HfF4 (100), ligand transfer F* + Al(CH3)3 → CH3* + AlF(CH3)2, which hands CH3 to a top Hf atom (originally bonded to 6 F; already with 1 CH3 in place of as many F), 1.52 nm² cell / r²SCAN+rVV10 (remark: not checked against measurements; the product has a lower form) / ΔEr from the lowest-energy bound state found to the separated products 2.36 eV
the reaction Hf(CH3)2Cp2* → Hf(CH3)Cp2* + CH3* on Si-terminated HfSi(210) (axes b < c < a) / optB88-vdW//rev-vdW-DF2 (remark: this method puts whole depositions too far uphill) / reaction energy E_rxn, non-interacting separate adsorbates -0.12 eV
chlorinated rutile TiO2(110), with 2.6 terminal Cl and 2.6 bridging Cl per nm², etch step *TiCl + HF(g) → *TiCl-F + H (on 1 O) (HF splitting its H-F bond), 1.15 nm² cell / RPBE//r²SCAN+rVV10 (remark: not checked against measurements; includes the strain of a crowded layer; other bonds change too; sensitive to the slab's thickness; the product isn't quite the equation's) / reaction energy with the separated reactants as the zero of energy -0.46 eV
reaction OH* → H* + O* on Si-terminated IrSi(011) (axes b < a < c) precovered with 15.3 Si per nm², 1.57 nm² cell / optB88-vdW//rev-vdW-DF2 (remark: not checked against measurements; the surface itself rearranges; the layer is metastable) / reaction energy E_rxn, non-interacting separate adsorbates -1.06 eV
reaction Mo(CH2CHCH2)Cp(CO)2* + O* → MoCp(CO)2* + CH2CH(CH2)O* on Mo(111) / r²SCAN+rVV10//rev-vdW-DF2 (remark: this method puts whole depositions too far uphill) / reaction energy E_rxn, non-interacting separate adsorbates 0.62 eV
elementary step HCOOH* → HCOO* + H* on the Ru(0001) surface precovered by 1.3 chd nm⁻², 1.59 nm² cell, chd: 1,3-cyclohexadiene / r²SCAN+rVV10//rev-vdW-DF2 (remark: not checked against measurements; the search may have missed a lower arrangement of the layer) / reaction energy E_rxn, non-interacting separate adsorbates -1.38 eV
Ir(100): CHCHCHCHCHCH* → 2 CHCHCH* / r²SCAN+rVV10//rev-vdW-DF2 (remark: not checked against measurements) / reaction energy E_rxn, non-interacting separate adsorbates -0.45 eV
Rh(hfac)* + O* → Rh(CF3C(O)CC(CF3)O)* + OH* over Rh(100), hfac being hexafluoroacetylacetonate, hfac: hexafluoroacetylacetonate / r²SCAN+rVV10//rev-vdW-DF2 (remark: this method puts whole depositions too far uphill; a bond is so stretched that an adsorbate may be little more than its pieces; a ligand is bound by another atom than usual) / reaction energy E_rxn, non-interacting separate adsorbates -0.26 eV